Simulation summary

stibnite antimony trisulfide, Li interstitial by r2SCAN+rVV10 (remark: this charge state isn't settled) → Bader charge on Li for defect charge state q = -1 0.87 e
InAlP₂ (P-4m2, #115), Li-for-Al substitution by DFT-r2SCAN (remark: this charge state isn't settled) → Bader charge on Li for defect charge state q = +2 0.88 e, Bader charge on Li for defect charge state q = -2 0.86 e